Task: estimate the r2SCAN+rVV10 result for InScMgTe₃ (space group Cmcm) (remark: has imaginary modes; without LO-TO splitting).
Answer: ω_max(Γ) 301 1/cm

Task: estimate the r²SCAN result for B₄CO₄ (space group I4̄) (remark: without LO-TO splitting).
Answer: ω_max(Γ) 1174 1/cm

Task: estimate the r²SCAN result for RhBaTeO₆ (space group P312) (remark: without LO-TO splitting).
Answer: ω_max(Γ) 667 1/cm

Q: What does r2SCAN+U give for AuFeO₄ (space group I4₁md) (remark: without LO-TO splitting)?
A: The ω_max(Γ) is 686 1/cm.

Q: What does r²SCAN give for Cd₂GeP₄ (space group Pnma) (remark: without LO-TO splitting)?
A: The ω_max(Γ) is 459 1/cm.

Task: estimate the r²SCAN result for SnBeN₂ (space group Pna2₁) (remark: without LO-TO splitting).
Answer: ω_max(Γ) 747 1/cm

Task: estimate the r²SCAN result for NiP (space group Pbca) (remark: without LO-TO splitting).
Answer: ω_max(Γ) 387 1/cm

Q: What does r²SCAN give for pyrochlore In₂Ge₂O₇ (remark: without LO-TO splitting)?
A: The ω_max(Γ) is 818 1/cm.